Simulation summary

CrFe₂Ni₅ intermetallic [I4/mmm] / r2SCAN (remark: doubtful: it relaxed to a cell whose proportions differ from the given one's by over 8%) / theoretical energy gap 0.0 eV
Ta₂W₄Mo intermetallic [R3̄m], uniaxially strained by +2.4% along [0001], zero transverse strain / SCAN+rVV10 / theoretical energy gap 0.0 eV
CsKO8BrCl [R3m] / HSE06 / theoretical energy gap 5.9 eV
C7H4Cl2O [P21], -1.5% biaxial strain in the (001) plane / HISS / theoretical energy gap 4.2 eV
KC2N2I [C2/m], +2% uniaxial strain along [010] / PBEsol+D3 / theoretical energy gap 4.4 eV
pyrochlore Sn₂Bi₂O₇ [Fd3̄m], under biaxial strain of +2% in the (110) plane, other dimensions fixed / PBEsol / theoretical energy gap 2.6 eV [observed: unstrained Sn2Bi2O7 (phase not stated): optical gap 2.79 eV (powder, direct-transition Tauc plot, UV-vis diffuse reflectance)]
Pt₅Cu₇ intermetallic [Cm], under biaxial strain of +3% in the (001) plane / r2SCAN / theoretical energy gap 0.0 eV
Mo2Ir3Zn [P4/mmm] / OFR2 / theoretical energy gap 0.0 eV
C₆H₃Cl₃ [C2/c] / GW (G₀W₀@r2SCAN) / theoretical energy gap 6.4 eV
Ba5SrLa2Cd8 [I4/mmm], on the lattice of Ba5SrLa2In8 / HSE06 / theoretical energy gap 0.0 eV
TiMnIrNi [P42/mmc], on the lattice of TiMnIrRu / HSE06 / theoretical energy gap 0.0 eV
RuSrTeO₆ [P312] / SCAN / theoretical energy gap 0.5 eV
SrLa3Mg4 [Cmmm] / vdW-DF-cx / theoretical energy gap 0.0 eV
S [P4₂/mnm], external pressure of 4 GPa / TPSS / theoretical energy gap 0.0 eV [observed: S (Fddd) at ambient pressure: band gap 2.65 eV (298 K)]
potassium manganese fluoride (K₂MnF₄) [I4/mmm] / PBEsol+SOC / theoretical energy gap 1.2 eV
sodium zinc arsenide (NaZn₄As₃) [R3̄m], -0.8% [112̄0] uniaxial strain / HSE06 / theoretical energy gap 0.7 eV